First-principles data

crystal, system, method, remark, reaction energy for the conversion step [eV]
clean rutile TiO2(110) surface, "reaction Ti* + 2 AlCl3(g) → [2 Al in Ti's place, with 2 Cl adsorbed]* + TiCl4(g) at a top Ti atom (originally bonded to 5 O), 1.15 nm² cell", r2SCAN+rVV10, not checked against measurements; sensitive to the slab's thickness; the new atom lies far from the old one's site, -3.44